Simulation summary

* rhombohedral Sr₆Cd₂As₂S₅ in R3̄m, rhombohedral: r²SCAN+rVV10 V/N 26.7 Å^3/atom
* hexagonal LiSr₄SbS₃ (101̄3) surface in P6₃/mmc, hexagonal: r²SCAN+rVV10 (remark: may be polar) γ_surf 0.94 J/m^2
* orthorhombic MgGa₂SnN₄ in Pmn2₁, orthorhombic: r²SCAN V/N 12.6 Å^3/atom
* austenitic Ni₂MnGa (1 1 1) surface: r²SCAN γ_surf 1.93 J/m^2
* orthorhombic W₂MoTe₆ in Cmcm, orthorhombic: optB86b-vdW E_form -0.12 eV/atom
* trigonal Ti₇V₂Sn₂C₇N in P3m1, trigonal: r²SCAN V/N 11.5 Å^3/atom
* AgAu5 in R32, (01-12) surface: r²SCAN work function φ 4.81 eV
* tetragonal ordered NaIn₀.₅Ga₀.₅Te₂ in I4̄, tetragonal: HSE06+D3 magnetic moment 0.00 Bohr magnetons per atom
* orthorhombic Zn₂GaO₂N in Cmc2₁, orthorhombic: r²SCAN bulk modulus B 164 GPa
* orthorhombic LaPd₂Sn (0 0 1) surface in Pmma, orthorhombic: r²SCAN γ_surf 0.61 J/m^2
* orthorhombic Ge₂Nb₅S₁₀ in Cmcm, orthorhombic: r²SCAN+rVV10 elastic shear modulus 48 GPa, Young's modulus 117 GPa
* rhombohedral ordered In₀.₅Al₀.₅O in R3̄m, rhombohedral: r²SCANh V/N 11.6 Å^3/atom
* tetragonal Al₂SnS₄ in P4/n, tetragonal: r²SCAN+rVV10 E_form -1.01 eV/atom
* Ru2TiGe in Fm-3m: HSE06 calculated VBM–CBM gap 0.69 eV
* BeGeP2 in Pna21: HSE06 calculated direct gap Eg^dir 1.75 eV, calculated SOC-corrected band gap 1.43 eV, density 3.43 g cm⁻³, formation energy with respect to competing phases 12 meV atom⁻¹
* cubic YScMg₆ in Fm3̄m, cubic: r²SCAN magnetic moment 0.05 Bohr magnetons per atom
* tetragonal BaPd₂P₂ in P4/mmm, tetragonal: r²SCAN V/N 20.9 Å^3/atom
* Sr2MgSbO5F in Pc, (011) surface: r²SCAN γ_surf 1.15 J/m^2
* tetragonal Sc₁₁Ti₈Sb₈Te₃ in I4/mmm, tetragonal: PBEsol bulk modulus B 90 GPa
* triclinic Hf₇AsO₁₆ (2 1 1) surface in P1, triclinic: r²SCAN γ_surf 1.25 J/m^2
* monoclinic Rb₁₂Zn₁₇GeS₂₄ in C2, monoclinic, point defect Li_Zn: derived from HSE06, and from the study of a defect (r²SCAN, against HSE06's band edges, with one trapped carrier's self-interaction removed) depth of the dopant acceptor level from the nearest band edge 1.11 eV
* monoclinic ZnIn₄As₄Te in Cc, monoclinic: r²SCAN E_form -0.39 eV/atom
* tetragonal CuPb₂Bi₂ in P4bm, tetragonal: r²SCAN bulk modulus B 50 GPa
* monoclinic MnRhPdGa in P2₁/m, monoclinic: r²SCAN E_form -0.65 eV/atom